Calculated properties

formula & system & method & remark & e²qQ/h of ²⁷Al [MHz] & Voronoi spin population of the atom [electrons] \\
\hline
alpha-aluminium oxide & Al vacancy defect, charge +1, spin 1, about C1 symmetry, nucleus: Al with 6 O at 1.84 to 1.96 Å, 1.91 Å from the atom with the most spin & PBEsol on HSE06 geometries & the state is in doubt & 7.03 & -0.003 \\